First-principles data

Fe2GeO4 (I41/a) by r2SCAN+U and PBEsol+U → frequency of the strongest IR mode 659 cm-1, IIR of the strongest band 1299 km/mol, IR intensity summed over all modes 4213 km/mol, ωLO,max 743 cm-1
LuCuS2 (Pnma) by r2SCAN meta-GGA → averaged LO-phonon energy ELO 33 meV